Calculated properties

r2SCAN predicts that an O atom (bonded to 2 In and 1 Zn; 2.77 Å from the defect) at interstitial H (charge -1; as a hydroxyl; nearest metals Zn at 2.4 Å, Zn at 2.5 Å, In at 2.7 Å, In at 2.8 Å and In at 3.0 Å) in amorphous In-Zn oxide (In:Zn = 2:1) (remark: such values missed their lab check; a learned potential made the glass; metals trap two of the electrons, and in HSE06 such forms are almost never as stable as charge +1; includes a lasting rearrangement of the glass; the sign means little, as η is near 1) has a nuclear quadrupole coupling constant C_Q of ¹⁷O of -2.81 MHz and a quadrupole asymmetry parameter η of 0.99.
HSE06 ΔSCF on r2SCAN+rVV10 geometries predicts that a Ga atom (in C4H10Ga; bonded to 2 C, and to 2 As of the surface) of reacted GaEt3 (split into C4H10Ga (on As) and C2H5 (on Ga)) on clean (110) surface of GaAs (adsorbed at a surface density of 0.74 × 10¹⁴ per cm²) (remark: its lab check passed, but had no case like this; other products may be lower) has a Ga 2p3/2 BE shift from the substrate signal of -0.02 eV.
r2SCAN+rVV10 on r2SCAN geometries predicts that low-density a-SiO$_2$ with one extra Ga atom (lowest-energy site per supercell, averaged over supercells) (remark: not checked against measurements; the glass is a bond-switching model) has a (+1/0) level relative to the valence band maximum of 4.61 eV.
DD-PBE0 on HSE06 geometries predicts that N on B's site in BN in F-43m (charge -1, spin 1/2, about Cs symmetry, nucleus: B with 4 N at 1.51 to 1.59 Å, 1.51 Å from the atom with the most spin) has an isotropic component of the boron-11 hyperfine interaction of -5.48 MHz, a dipolar hyperfine coupling T of ¹¹B (A∥ = a$_{iso}$ + 2T) of 2.22 MHz, a ¹¹B nuclear quadrupole coupling eQV_zz/h of -0.83 MHz and a ∫(ρ↑ − ρ↓) dV over the atom's Voronoi cell of -0.004 electrons.
r2SCAN+rVV10 gives the reaction O-H* + O-Y(MeCp)2* → (O)2Y(MeCp)* + MeCpH (later ligand exchange; following O-H* + Y(MeCp)3 → O-Y(MeCp)2* + MeCpH; the grafted Y is bonded to one O and one OH of the surface) on non-crystalline SiO$_2$ bearing 4.1 surface OH groups per nm² (simulation box cross-sectional area: 1.45 nm2) (remark: one patch of a glass that a learned potential made) a zero-point correction to the activation barrier (from the start of the path) of -0.10 eV and a zero-point vibrational energy correction to the reaction energy with the products separated of -0.04 eV.
TASK on r2SCAN+rVV10 geometries gives γ-polytype InSe (R3m) where Sn occupies 3.12% of the In sites, dopant density 5.3 × 10²⁰ cm⁻³ (bulk layered crystal, periodic array of neutral dopants, site beside 3 Se and 1 In (in its layer's upper half, along z), at the undoped r2SCAN+rVV10 lattice, site symmetry m, no spin-orbit coupling) (remark: not checked against measurements; another form is close in energy, and other methods may prefer it) a VBM energy of the doped crystal relative to the pristine VBM, after alignment at the host cores of -0.020 eV, a remaining spectral weight at the top of the valence band of 98 %, a tin character of the valence band edge of 0.6 % and an energy of the minority-spin valence band edge relative to the majority-spin edge of 0.013 eV.
binary-encounter-Bethe (BEB) theory on G0W0 levels//ωB97X-D3(BJ) gives gaseous Sn(acac)2 (name: bis(acetylacetonato)tin) (remark: not checked against measurements) a Maxwellian electron-impact ionization rate coefficient at T$_e$ = 2 eV of 1.1e-15 m³/s, a Maxwellian electron-impact ionization rate coefficient at T$_e$ = 3 eV of 8.1e-15 m³/s, a Maxwellian electron-impact ionization rate coefficient at T$_e$ = 5 eV of 4.9e-14 m³/s and a Maxwellian electron-impact ionization rate coefficient at T$_e$ = 10 eV of 2.5e-13 m³/s.
r2SCAN+rVV10 gives a surface Mo atom (bonded to 10 Mo, and to Al of the adsorbate; 0.1 Å below the adsorbate-free surface's top heavy atom) beside intact adsorbed AlMeCl2 on pristine molybdenum (110) substrate (adsorbed at a surface density of 0.89 × 10¹⁴ per cm²) (remark: at best metastable, as a reacted form is lower) a smallest bond length d(Mo–Mo) of 2.61 angstrom, a largest bonded Mo–Mo distance of 3.21 angstrom and an interatomic distance of the Mo-Al bond (substrate to adsorbate) of 2.63 angstrom.
transition-state theory with Eckart tunneling on ωB97M-V//ωB97X-D3(BJ) predicts that the gas-phase reaction SiHF$_2$CH$_3$ + HF → SiHF$_3$ + CH$_4$ (remark: this method missed its lab check on rates) has a log₁₀[k$_∞$(100 °C)/(cm³ molec⁻¹ s⁻¹)] of -31.7, a log₁₀[k$_∞$(200 °C)/(cm³ molec⁻¹ s⁻¹)] of -27.9, a log₁₀[k$_∞$(300 °C)/(cm³ molec⁻¹ s⁻¹)] of -25.3 and a log₁₀[k$_∞$(400 °C)/(cm³ molec⁻¹ s⁻¹)] of -23.5.
LAK ΔSCF on r2SCAN geometries predicts that an O atom (of a hydroxyl; neighbours Ga at 1.91 Å (which has 5 O), In at 2.37 Å (6 O); H at 0.974 Å; 0.97 Å from the defect) at interstitial H (charge +1; as a hydroxyl; nearest metals Ga at 2.3 Å, Ga at 2.6 Å, In at 2.6 Å, In at 3.0 Å and Ga at 3.0 Å) in amorphous In-Ga-Zn oxide (In:Ga:Zn = 2:3:1) (remark: a learned potential made the glass; without the cell's charged background, about 0.2 eV higher per unit of positive charge) has a XPS chemical shift ΔE$_b$ of the O 1s level relative to its mean in the defect-free film of 1.29 eV.
r2SCAN ΔSCF gives an In atom (with a share of the trapped electrons; neighbours O at 2.07, 2.27, 2.30 and 2.46 Å; nearest metal Zn at 2.55 Å; 1.92 Å from the defect) at an O vacancy holding one H (charge -1; as H on metal; the missing O was bonded to 2 In and 2 Zn; nearest metals Zn at 1.7 Å, In at 1.9 Å, Zn at 2.2 Å, In at 2.4 Å and Zn at 3.3 Å) in amorphous phase of In-Ga-Zn-O with 3:1:1 cation stoichiometry (remark: not checked against measurements; a learned potential made the glass; it may ionize in a larger cell; metals trap two of the electrons, and in HSE06 such forms are almost never as stable as charge +1; without the cell's charged background, about 0.2 eV higher per unit of positive charge) a XPS chemical shift ΔE$_b$ of the In 3d level relative to its mean in the defect-free film of -0.61 eV.
HSE06 predicts that interstitial O in GaAlSb2 in P-4m2 (an ordered alloy) (remark: a lower state may be missing; spin-orbit coupling matters here, and is left out; this method missed its lab check) has a (0/-2) level relative to the valence band maximum of 0.78 eV and a (0/-2) level's depth below the conduction band minimum of 0.31 eV.
HSE06 gives the C$_{O}$–Fe$_{Ga}$ complex in beta-gallium sesquioxide (charge +1, spin 2, on the Ga site with 6 O at a mean 2.00 Å and the O site with 3 Ga at a mean 1.87 Å, about Cs symmetry, nucleus: C with 1 O at 1.44 Å, 2 Ga at 1.99 Å and 1 Fe at 2.09 Å, part of the defect, 2.09 Å from the atom with the most spin) (remark: may be spin-contaminated) a ¹³C hyperfine tensor eigenvalue with the smallest absolute value of -0.85 MHz, an A(¹³C) principal value (second largest in magnitude) of -1.61 MHz, a principal ¹³C hyperfine coupling constant of largest magnitude of -30.4 MHz and a core-polarization contribution to the ¹³C isotropic hyperfine coupling constant of 12.1 MHz.
PBEsol on r2SCAN geometries gives Fe on Si's site in MoSi2 in I4/mmm (remark: not checked against measurements; may not be converged with the cell's size) a heat of solution of iron (references: bulk Fe and bulk Si) of 2.28 eV.
RPBE//r2SCAN+rVV10 gives the clean Ru(10-10) surface after uptake of 1.1 H atoms/nm² (periodic surface cell, 0.92 nm² in area) (remark: r2SCAN+rVV10 missed its lab check on level shifts; r2SCAN+rVV10's magnetism here may be an artefact) a surface work function of 4.68 eV and a ΔΦ relative to the unmodified surface of 0.11 eV.
HSE06 predicts that Ge$_{Mg}$ in rock-salt magnesium monoxide (charge +1, spin 1/2, about Oh symmetry, nucleus: Mg with 6 O at 2.07 to 2.13 Å, 3.01 Å from the atom with the most spin, mean of 12 alike) (remark: this charge is never the stable one; the isotropic part lacks core polarization) has a ²⁵Mg principal hyperfine coupling constant of smallest magnitude of 0.26 MHz, a magnesium-25 hyperfine interaction along the principal axis of second-strongest coupling of 0.47 MHz and a ²⁵Mg HFC principal component A$_{ii}$ (largest in magnitude) of 0.55 MHz.
rev-vdW-DF2 predicts that the band of the symmetric Hf-O stretch of O bonded to two Hf (one mode per cell) at the reacting site after the step O-H* + O-HfCl3* → (O)2HfCl2* + HCl (earlier: HfCl4 binds at O-H and loses Cl as HCl) on amorphous HfO$_2$ surface carrying 6.7 × 10¹⁴ OH/cm² (computational cell 1.2 nm² in area) (remark: not checked against measurements; one small patch, and a learned potential made the glass; the product may have lower forms) has an IR intensity per cell with the field normal to the surface of 46 km/mol.
harmonic transition-state theory on r2SCAN+rVV10//rev-vdW-DF2 gives the reaction AlCpI2* → AlCpI* + I* on Al/Cu-terminated θ-CuAl2(101) (remark: the same calculation in rev-vdW-DF2 missed its lab check on barriers; a lower minimum than the products' lies just after the saddle) a log10 of the site-normalized backward rate constant in s⁻¹ at unit coverages, 300 °C of 11.9.
optB86b-vdW gives an antiparallel bilayer of CdI2-type ZnBr2 on GaSe sliding from AbbA BaC to AbbA CbA stacking (sites lettered from the bottom, anions in capitals, strained to a common lattice) (remark: not checked against measurements; sensitive to the choice of valence shells) an interlayer binding energy (in AbbA CbA stacking) of 17.60 meV/Å², a barrier to slide out of AbbA CbA stacking of 13.56 meV per unit cell, a sliding barrier per area (out of AbbA CbA stacking) of 1.108 meV/Å², an interlayer sliding barrier out of the AbbA BaC stacking of 11.97 meV per unit cell and a peak interlayer shear stress (out of AbbA CbA stacking) of 251 MPa.
rev-vdW-DF2//r2SCAN+rVV10 predicts that the reaction Si3H8(g) → SiH(SiH3)2* + H* (dissociative adsorption) at two top atoms that face each other across a trough (bare Si and bare Si) on otherwise H-covered Si(110) (1.25 nm² cell) (remark: not checked against measurements) has an adsorption energy prior to reaction, negative for binding of -0.54 eV and a reaction energy from separated reactants to product of -2.58 eV.
binary-encounter-Bethe (BEB) theory on G0W0 levels//ωB97X-D3(BJ) gives gaseous Co(CO)2(NO)(PMe3) (name: dicarbonyl(nitrosyl)(trimethylphosphine)cobalt) (remark: not checked against measurements; spin-contaminated) a maximum total electron-impact ionization cross section of 26.3 Å² and an incident electron energy at maximum ionization cross section of 86 eV.
RPBE//rev-vdW-DF2 predicts that the dissociation of adsorbed AlH(CH$_3$)$_2$ into adsorbed Al(CH$_3$)$_2$ and H on CH$_3$-precovered Al/Ni-terminated NiAl(110) (5.3 CH$_3$/nm²) (slab area 0.94 × 10⁻¹⁴ cm² per cell) has an activation barrier relative to the adsorbed reactant of 0.25 eV, a reverse barrier referenced to the products adsorbed separately of 0.33 eV, a transition-state energy referenced to the vapor-phase reactant of -0.66 eV and a ΔΔE_TS (covered − clean, each vs. gas phase) of 0.35 eV.
ωB97M-V/SMD//B3LYP-D4 predicts that aqueous Y-O scission with HF$_2$⁻ as the etching species (YF$_2$(H$_2$O)-OY(OH)$_2$(H$_2$O) cluster for Y$_2$O$_3$) (3 extra explicit H2O, [etchant] = 1 M, incoming ligand coordinates to the metal first) (remark: this method missed its lab check; includes the metal's uptake of water; the metal may hold too few waters; forms with a further bridge, which can be much lower, were left out) has a Gibbs free energy change ΔG on going from the separated reactants to the second TS (Y–F bond formation) at 25 °C of -108.5 kJ/mol and a TS3 free energy vs. free reactants (Y-O bond rupture, 25 °C) of -115.7 kJ/mol.
r2SCAN ΔSCF gives Sc on Al's site next to a vacancy of N in wurtzite AlN in P63mc (charge +3, atom: Sc with 4 N at 2.00 to 2.86 Å, part of the defect) (remark: such values missed their lab check, which had only other elements) a Sc 2p BE shift referenced to the scandium-on-aluminum defect with charge 0 of 2.30 eV, an initial-state contribution to the Sc 2p core-level shift relative to substitutional Sc on the Al site in charge state 0 of 2.63 eV and a core-hole screening contribution to the Sc 2p binding-energy shift with respect to substitutional Sc_Al with charge 0 of -0.33 eV.
r2SCAN gives Ni at the coincidence boundary between Cu (001) and TiN (001) (substituting on the most compressed Cu site, one solute atom per 0.83 nm², matched at 13:9 surface cells, rotated by 33.7°, TiN strained by 1.5% and 1.5%) (remark: not checked against measurements; an idealized interface, with no sites tried inside the TiN) a dopant or impurity segregation energy, bulk Cu substitutional site as zero (negative if trapped) of 0.12 eV.
HSE06 predicts that the intralayer interstitial H_i in unsupported monolayer GaSe (remark: one charge is never the lowest in HSE06 (negative U); such values missed their lab check) has a (+1/0) level relative to the valence band maximum of 1.93 eV, a (+1/0) level's depth below the conduction band minimum of 0.92 eV, a vacuum-referenced (+1/0) charge transition level of -4.38 eV, a (0/-1) level relative to the valence band maximum of 1.33 eV, a (0/-1) level's depth below the conduction band minimum of 1.52 eV and a vacuum-referenced (0/-1) charge transition level of -4.98 eV.
rev-vdW-DF2 gives an ordered monolayer of the amine C8H19N (R-NH2 → RNH2*, R = octyl) on pristine (111) facet of Al (surface density 4.84 molecules per nm², 1 in each cell) (remark: this kind of calculation missed its lab check) a SAM thickness (uncoated surface's top atom to molecules' top atom, H atoms excluded) of 11.1 angstrom.
r2SCAN+rVV10 gives SiH$_2$I$_2$(ads) on clean Pt(111) (coverage 0.94 per nm², reacted: split into SiH (on Pt), H (on Pt) and 2 × I (on Pt), 1 Si-H and 2 I-Si bonds opened) a shortest adsorbate–surface I–Pt distance of 2.68 angstrom, a shortest adsorbate–surface Si–Pt distance of 2.27 angstrom and a shortest adsorbate–surface H–Pt distance of 1.74 angstrom.
HSE06 gives the C$_{O}$–Ca$_{Al}$ complex in α-aluminum(III) oxide in R-3c (charge 0, spin 1/2, about C1 symmetry, nucleus: Al with 6 O at 1.84 to 2.02 Å, 2.56 Å from the atom with the most spin) (remark: this charge is never the stable one; the isotropic part lacks core polarization) an a$_{iso}$(²⁷Al) of 18.3 MHz and a ²⁷Al anisotropic hyperfine constant b (A∥ = a + 2b) of 1.37 MHz.
PBEsol at r2SCAN's lattice gives C$_{As}$ in cubic boron monoarsenide in F-43m (charge -1, Td symmetry, local vibrational mode: the 3rd highest of 4, mostly of atoms other than the defect's C, degenerate, in a phonon gap) (remark: its lab check passed, but had no case like this) a vibrational wavenumber in the harmonic approximation using a cell with 64 sites and a single k point of 561 cm⁻¹.
rev-vdW-DF2//r2SCAN+rVV10 gives the etch step CF4(g) → CF3 (on 2 Zr) + F (on 1 Zr) (CF4 breaking its C-F bond) on clean (100) surface of ZrN (periodic surface cell, 1.36 nm² in area) (remark: not checked against measurements; its electronic state is in doubt) an activation energy E$_a$, referenced to the adsorbed state of 0.55 eV, an energy of the transition state relative to the isolated reactants of 0.34 eV, an E$_a$,rev of 3.73 eV and an overall barrier (largest rise from any state to a later one) of 0.55 eV.
r2SCAN+rVV10 predicts that the etch step (*Ge)GeF3 + HF(g) + H2O(g) → *GeH + GeF4(g) + H2O(g) (HF breaking the last Ge-Ge back bond, with H2O as the proton's relay; once the site has reacted with 2 HF) on hydrogen-terminated germanium (111) with one Ge-H bond per top-layer atom (simulation box with 1.25 nm² in-plane area) (remark: not checked against measurements) has a coadsorption energy E$_{coads}$ of both reactant molecules (negative = bound) of -1.03 eV and a reaction energy ΔE at the most favourable site found (isolated reactants to isolated products) of 0.21 eV.